First-principles data

optB86b-vdW predicts that a bilayer of α-In2Se3-type Ga2Se3 (fourfold side up) on α-In2Se3-type Ga2Se3 (fourfold side down) in AbBcA AcBbA stacking (sites lettered from the bottom, anions in capitals) (remark: not checked against measurements; sensitive to the choice of valence shells) has an E_tot − E_tot(AbBcA BaCcB stacking) of 87.00 meV per unit cell and an interlayer distance between facing atomic planes of 3.823 Å. r2SCAN+rVV10 predicts that a bilayer of α-In2Se3 (fourfold side up) on α-In2Se3 (fourfold side down) midway between AbBcA BaCcB and AbBcA CbAaC stacking (at -2% biaxial strain, sites lettered from the bottom, anions in capitals) (remark: not checked against measurements; a layer's own planes slip at some shifts, so it may keep its form only by symmetry) has an E_tot − E_tot(AbBcA BaCcB stacking) of 18.98 meV per unit cell and an interlayer distance between facing atomic planes of 3.249 Å. r2SCAN+rVV10 predicts that a bilayer of α-In2Se3-type In2S3 (fourfold side up) on α-In2Se3-type In2S3 (fourfold side down) with its upper layer shifted 1/6 of the cell's long diagonal from AbBcA AcBbA stacking (sites lettered from the bottom, anions in capitals, AbBcA BaCcB is at 1/3) (remark: not checked against measurements; a layer's own planes slip at some shifts, so it may keep its form only by symmetry) has an E_tot − E_tot(AbBcA BaCcB stacking) of 55.16 meV per unit cell, an interlayer distance between facing atomic planes of 3.305 Å and an electrostatic potential difference (vacuum above minus vacuum below) of -12.1 mV.